When benzotriazole adsorbed on W(110), with half a layer of O in threefold hollows (2×1) (undissociated, 0.88 molecules/nm²) is calculated with r2SCAN+rVV10, the net charge of the adsorbed species by Bader partitioning is -0.33 e and the Φ(with adsorbate) − Φ(without adsorbate) is -1.30 eV.
We ran DFT-r2SCAN on near-interface H interstitial in the m-HfO2(001)/a-SiO2 stack (on the a-SiO2 side, 1.6 Å from interface 1, bonds: 1 O at charge +1, 1 Si at charge -1) (remark: one site in one model; includes a wider rearrangement of the stack; the H stays a proton, with its electrons on the stack's own atoms; the same calculation in HSE06 missed its lab check) and found that its effective U for charge state 0 is -2.27 eV.